Calculated properties

Crystal & Space group & Method & Computed band gap Eg [eV] \\
\hline
tetragonal BaCd3Zn & I4mm & DFT (LDA) & 0.00 \\